LaPdZnSi2 (I-4m2, #119) by PET-OMAD-S (machine-learned potential) => bulk modulus 107 GPa
Ba6HfO8 (Fm-3m, #225) by r²SCAN => lattice constant a 10.76 Å, density 6.025 g/cm³, mean distance to the nearest neighbour 2.435 Å, shortest distance from Ba to its first shell of neighbours 2.690 Å, longest distance from Ba to its first shell of neighbours 2.745 Å
BaSe3 (Pc, #7) by r²SCAN (remark: doubtful: it relaxed to a cell whose proportions differ from the given one's by over 8%) => static permittivity 10
Sb2Te2O7 (C2/m) by BEEF-vdW => volume 18 Å³ per atom
Bi2Pd (C2/m, #12) by PBEsol+DMFT => largest lasting moment of a d shell in the paramagnet 0.019 μB, largest instantaneous moment of a d shell 0.690 μB, mass enhancement of the quasiparticles 1.008
GaAl5P6 (C222, #21) by GGA-PBEsol => transverse speed of sound in a polycrystal 4.207 km/s, elastic Debye temperature 510.1 K
As4Se3Te3 (Cm) by PET-OMat-S+D3(BJ) (machine-learned potential) (remark: without LO-TO splitting) => top optical phonon 233 cm⁻¹
MgLuAlO4 (Imma, #74), +2% [010] uniaxial strain, lateral dimensions fixed by PET-MAD-S 1.6 (machine-learned potential) => energy relative to the unstrained cell 3.478 meV/atom, uniaxial stress, positive in tension 4.806 GPa
YNiSi (P-6m2, #187) by RPA@r²SCAN (remark: doubtful: it includes the strain energy of another functional's geometry) => energy of formation -0.8 eV per atom
MgYCo4 (F-43m, #216) by r²SCAN => energy of formation -0.1 eV per atom
MgCdS2 (R3m, #160), uniaxial strain ε = +0.5% along [0001] by GGA-PBEsol => lowest optical phonon at the zone centre (negative if imaginary) 58.99 cm⁻¹, mean lattice thermal conductivity at 300 K 12.04 W/(m K), lattice thermal conductivity across the c axis at 300 K 13.49 W/(m K), lattice thermal conductivity along the c axis at 300 K 9.132 W/(m K), mean lattice thermal conductivity at 300 K with a single isotope of each element 12.47 W/(m K)
SrPtAs (I41md, #109) by SCAN => volume 23 Å³ per atom